Computed values

At the rev-vdW-DF2//r²SCAN+rVV10 level, isopropoxodimethylaluminium adsorbed on a full inhibitor layer of aniline (bound by aniline → C6H6N* + ½ H2; 2.7 per nm²), less one molecule per cell, on bare W(110) (1.48 nm² cell) (remark: not checked against measurements) shows a molecular adsorption energy (negative if bound) of -1.78 eV. According to r²SCAN+rVV10, bis(diethylamino)silane adsorbed on a full inhibitor layer of butanethiol (bound by BuSH → C4H9S* + ½ H2; 5.7 per nm²) on pristine Ru(0001) (surface cell area 1.57 nm²) (remark: not checked against measurements) has a molecular adsorption energy (negative if bound) of -0.61 eV. According to ωB97M-V//r²SCAN+rVV10, MoO2Cl2 adsorbed on a full inhibitor layer of butanethiol (bound by BuSH + OH* → C4H9S* + H2O; 3.8 per nm²) on hydroxylated monoclinic HfO2(-111), with 2.3 terminal OH and 2.3 bridging OH per nm² (1.31 nm² cell) (remark: not checked against measurements) has a molecular adsorption energy (negative if bound) of -1.26 eV. According to r²SCAN+rVV10, TiBr4 adsorbed on a full inhibitor layer of (dimethylamino)trimethylsilane (bound by SiMe3(NMe2) + H* → SiC3H9* + C2H7N; 2.8 per nm²), less one molecule per cell, on a-SiO2 with a surface OH coverage of 4.1 per nm² (surface cell area 1.45 nm²) (remark: not checked against measurements; one patch of a glass that a learned potential made; the slab has a lower form) has a molecular adsorption energy (negative if bound) of -0.50 eV. At the r²SCAN+rVV10 level, tris(methylcyclopentadienyl)yttrium adsorbed on a full inhibitor layer of butanethiol (bound by BuSH → C4H9S* + ½ H2; 5.6 per nm²) on clean (100)-oriented TiN surface (surface cell area 1.78 nm²) (remark: not checked against measurements; its electronic state is in doubt; the reference layer relaxed to a lower form) shows a molecular adsorption energy (negative if bound) of -0.58 eV. At the r²SCAN+rVV10 level, tricarbonyl(trimethylenemethane)ruthenium adsorbed on Cu(100), with half a layer of Cl in fourfold hollows (c(2×2)) (1.01 nm² cell) (remark: not checked against measurements) shows a molecular adsorption energy (negative if bound) of -0.47 eV. At the r²SCAN+rVV10 level, tricarbonyl(trimethylenemethane)ruthenium adsorbed on a full inhibitor layer of (dimethylamino)trimethylsilane (bound by SiMe3(NMe2) → SiC4H12N* + CH3*; 0.9 per nm²) on clean a-Al2O3 surface (surface cell area 1.11 nm²) (remark: not checked against measurements; one patch of a glass that a learned potential made) shows a molecular adsorption energy (negative if bound) of -0.89 eV.